DFT results

molybdenum ditelluride (MoTe2), 2D form, strained +4% along both in-plane axes
functional: PBEsol
electron affinity: 4.21 eV

CdCl4Mg, 2D form
functional: PBE
electron affinity: 3.51 eV

Bi2Se2Te, 2D form, strained +1.6% along both in-plane axes
functional: r2SCAN
electron affinity: 4.80 eV

PdS5Ta2, 2D form, cell parameters taken from PdTa2Se5
functional: HSE03
electron affinity: 5.29 eV

Hf2S2Se4Zr, 2D form, +2.25% in-plane uniaxial strain perpendicular to the shortest lattice vector, other dimensions fixed
functional: r2SCAN
remark: doubtful
electron affinity: 4.95 eV

chromium(III) oxychloride (CrOCl), 2D form
functional: HSE06
electron affinity: 4.22 eV

Cl2InTe2Y, 2D form
functional: RPBE
remark: doubtful
electron affinity: 3.75 eV

calcium iodide (CaI2), 2D form
functional: PBEsol
electron affinity: 2.92 eV

Hf6S10SeTe, 2D form, strained +1% along both in-plane axes
functional: PW91
remark: doubtful
electron affinity: 5.10 eV

Al2GaIn3Se6, 2D form, strained +0.75% along both in-plane axes
functional: PBE0@PBE
remark: doubtful
electron affinity: 3.73 eV

thallium bromide (TlBr), 2D form
functional: PBE
electron affinity: 2.42 eV

hafnium diselenide (HfSe2), 2D form
functional: HSE06
electron affinity: 4.77 eV

B2NP, 2D form, strained +3% along both in-plane axes
functional: AM05
electron affinity: 3.39 eV

Ge2SSe, sheet
functional: WC
electron affinity: 3.43 eV

Ga2SeTe, 2D form, strained +1% along both in-plane axes
functional: PBEsol
remark: doubtful
electron affinity: 4.32 eV

PbS, sheet
functional: PBEsol
electron affinity: 2.90 eV